| Formula | Space group | Functional | Result |
|---|---|---|---|
| La3ZrO | Pm-3m | DFT-r2SCAN | spread of the superconducting gap over the Fermi surface in r2SCAN, with any correction for spin-orbit coupling 56 %; London penetration depth without defects in r2SCAN, with any correction for spin-orbit coupling 66 nm; coherence length without defects in r2SCAN, with any correction for spin-orbit coupling 119 nm; product of λ and the phonons' mean square energy in r2SCAN, with any correction for spin-orbit coupling 94 meV²; logarithmic mean energy of the phonons that couple in r2SCAN, with any correction for spin-orbit coupling 9.9 meV; thermodynamic critical field at 0 K 32 mT |
| NaCl-type yttrium monosulphide | - | DFT-r2SCAN | spread of the superconducting gap over the Fermi surface in r2SCAN, with any correction for spin-orbit coupling 62 %; London penetration depth without defects in r2SCAN, with any correction for spin-orbit coupling 37 nm; coherence length without defects in r2SCAN, with any correction for spin-orbit coupling 165 nm; product of λ and the phonons' mean square energy in r2SCAN, with any correction for spin-orbit coupling 235 meV²; logarithmic mean energy of the phonons that couple in r2SCAN, with any correction for spin-orbit coupling 14.6 meV |
| Sr2Ni3Si2 | Pmma | DFT-r2SCAN | spread of the superconducting gap over the Fermi surface in r2SCAN, with any correction for spin-orbit coupling 82 %; London penetration depth without defects in r2SCAN, with any correction for spin-orbit coupling 87 nm; coherence length without defects in r2SCAN, with any correction for spin-orbit coupling 227 nm; product of λ and the phonons' mean square energy 190 meV²; logarithmic mean energy of the phonons that couple in r2SCAN, with any correction for spin-orbit coupling 15.3 meV |
| Mo3B2 | P4/mbm | DFT-r2SCAN | spread of the superconducting gap over the Fermi surface in r2SCAN, with any correction for spin-orbit coupling 24 %; London penetration depth without defects 44 nm; coherence length without defects in r2SCAN, with any correction for spin-orbit coupling 67 nm; product of λ and the phonons' mean square energy in r2SCAN, with any correction for spin-orbit coupling 738 meV²; logarithmic mean energy of the phonons that couple in r2SCAN, with any correction for spin-orbit coupling 26.5 meV |
| Nb3GaC2 | P63/mmc | DFT-r2SCAN | spread of the superconducting gap over the Fermi surface in r2SCAN, with any correction for spin-orbit coupling 41 %; London penetration depth without defects in r2SCAN, with any correction for spin-orbit coupling 96 nm; coherence length without defects in r2SCAN, with any correction for spin-orbit coupling 99 nm; product of λ and the phonons' mean square energy in r2SCAN, with any correction for spin-orbit coupling 1185 meV²; logarithmic mean energy of the phonons that couple 32.0 meV |
| Sc4Pd3Cu | P4/mmm | DFT-r2SCAN | spread of the superconducting gap over the Fermi surface in r2SCAN, with any correction for spin-orbit coupling 375 %; London penetration depth without defects in r2SCAN, with any correction for spin-orbit coupling 43 nm; coherence length without defects in r2SCAN, with any correction for spin-orbit coupling 4900 nm; product of λ and the phonons' mean square energy in r2SCAN, with any correction for spin-orbit coupling 84 meV²; logarithmic mean energy of the phonons that couple in r2SCAN, with any correction for spin-orbit coupling 10.2 meV; depairing current density without defects 1.1 MA/cm² |
| YRhGa | Pnma | DFT-r2SCAN | spread of the superconducting gap over the Fermi surface in r2SCAN, with any correction for spin-orbit coupling 39 %; London penetration depth without defects in r2SCAN, with any correction for spin-orbit coupling 67 nm; coherence length without defects in r2SCAN, with any correction for spin-orbit coupling 222 nm; product of λ and the phonons' mean square energy in r2SCAN, with any correction for spin-orbit coupling 114 meV²; logarithmic mean energy of the phonons that couple in r2SCAN, with any correction for spin-orbit coupling 11.2 meV |
| Pd3CdH | Pm-3m | DFT-r2SCAN | spread of the superconducting gap over the Fermi surface in r2SCAN, with any correction for spin-orbit coupling 208 %; London penetration depth without defects in r2SCAN, with any correction for spin-orbit coupling 45 nm; coherence length without defects in r2SCAN, with any correction for spin-orbit coupling 249 nm; product of λ and the phonons' mean square energy in r2SCAN, with any correction for spin-orbit coupling 538 meV²; logarithmic mean energy of the phonons that couple in r2SCAN, with any correction for spin-orbit coupling 20.7 meV |
| rock-salt TiN | Fm-3m | DFT-r2SCAN | spread of the superconducting gap over the Fermi surface in r2SCAN, with any correction for spin-orbit coupling 36 %; London penetration depth without defects in r2SCAN, with any correction for spin-orbit coupling 33 nm; coherence length without defects 49 nm; product of λ and the phonons' mean square energy in r2SCAN, with any correction for spin-orbit coupling 1271 meV²; logarithmic mean energy of the phonons that couple in r2SCAN, with any correction for spin-orbit coupling 33.6 meV |
| Sc3RuSi3 | Pnma | DFT-r2SCAN | spread of the superconducting gap over the Fermi surface in r2SCAN, with any correction for spin-orbit coupling 47 %; London penetration depth without defects in r2SCAN, with any correction for spin-orbit coupling 125 nm; coherence length without defects in r2SCAN, with any correction for spin-orbit coupling 182 nm; product of λ and the phonons' mean square energy in r2SCAN, with any correction for spin-orbit coupling 323 meV²; logarithmic mean energy of the phonons that couple 21.1 meV |
| Ti2InN | P63/mmc | DFT-r2SCAN | spread of the superconducting gap over the Fermi surface in r2SCAN, with any correction for spin-orbit coupling 118 %; London penetration depth without defects in r2SCAN, with any correction for spin-orbit coupling 70 nm; coherence length without defects in r2SCAN, with any correction for spin-orbit coupling 306 nm; product of λ and the phonons' mean square energy in r2SCAN, with any correction for spin-orbit coupling 543 meV²; logarithmic mean energy of the phonons that couple in r2SCAN, with any correction for spin-orbit coupling 27.7 meV |
| orthorhombic molybdenum hemicarbide | - | DFT-r2SCAN | spread of the superconducting gap over the Fermi surface in r2SCAN, with any correction for spin-orbit coupling 29 %; London penetration depth without defects in r2SCAN, with any correction for spin-orbit coupling 55 nm; coherence length without defects in r2SCAN, with any correction for spin-orbit coupling 56 nm; product of λ and the phonons' mean square energy in r2SCAN, with any correction for spin-orbit coupling 765 meV²; logarithmic mean energy of the phonons that couple in r2SCAN, with any correction for spin-orbit coupling 23.3 meV |
| Sm2MgCu2 | P4/mbm | DFT-r2SCAN | spread of the superconducting gap over the Fermi surface in r2SCAN, with any correction for spin-orbit coupling 23 %; London penetration depth without defects in r2SCAN, with any correction for spin-orbit coupling 71 nm; coherence length without defects in r2SCAN, with any correction for spin-orbit coupling 188 nm; product of λ and the phonons' mean square energy in r2SCAN, with any correction for spin-orbit coupling 89 meV²; logarithmic mean energy of the phonons that couple 9.5 meV |
| SrCaZn3 | Cmcm | DFT-r2SCAN | spread of the superconducting gap over the Fermi surface in r2SCAN, with any correction for spin-orbit coupling 53 %; London penetration depth without defects in r2SCAN, with any correction for spin-orbit coupling 53 nm; coherence length without defects in r2SCAN, with any correction for spin-orbit coupling 572 nm; product of λ and the phonons' mean square energy in r2SCAN, with any correction for spin-orbit coupling 78 meV²; logarithmic mean energy of the phonons that couple in r2SCAN, with any correction for spin-orbit coupling 10.2 meV |
| Y3InN2 | P63/mmc | DFT-r2SCAN | spread of the superconducting gap over the Fermi surface in r2SCAN, with any correction for spin-orbit coupling 239 %; London penetration depth without defects in r2SCAN, with any correction for spin-orbit coupling 64 nm; coherence length without defects in r2SCAN, with any correction for spin-orbit coupling 387 nm; product of λ and the phonons' mean square energy 249 meV²; logarithmic mean energy of the phonons that couple in r2SCAN, with any correction for spin-orbit coupling 10.1 meV |
| Y2AlGe2Si | Pnma | DFT-r2SCAN | spread of the superconducting gap over the Fermi surface in r2SCAN, with any correction for spin-orbit coupling 78 %; London penetration depth without defects in r2SCAN, with any correction for spin-orbit coupling 95 nm; coherence length without defects in r2SCAN, with any correction for spin-orbit coupling 66 nm; product of λ and the phonons' mean square energy in r2SCAN, with any correction for spin-orbit coupling 199 meV²; logarithmic mean energy of the phonons that couple 10.8 meV |